AgCuZnSiTe4 in No. 82 / r2SCAN meta-GGA / EPC constant λ at a p-type doping level of 0.1 holes/atom (r2SCAN) 0.27 / logarithmic average phonon frequency ω_log at 0.1 holes per atom in r2SCAN 8.3 meV / superconducting critical temperature Tc at a hole doping of 0.1 per atom (anisotropic theory, r2SCAN) 0.0 K / r2SCAN superconducting transition temperature at a doping of 0.1 holes per atom 0.0 K
YCu2 in No. 139 / r2SCAN meta-GGA / heat of formation -0.1 eV atom⁻¹